First-principles data

[r2SCAN+rVV10 shifted to the HSE06 gap] C13H19ClO4 [P21]: energy at which direct absorption first reaches 1 per micrometre = 5.81 eV, calculated onset energy in excess of the band gap Eg = 0.01 eV, energy at which direct absorption first reaches 10 per micrometre = 6.13 eV, absorption coefficient at 589 nm from direct transitions = 0.00 per μm, ideal solar cell efficiency for a 0.5 μm thick absorber with direct absorption only = 0.0 %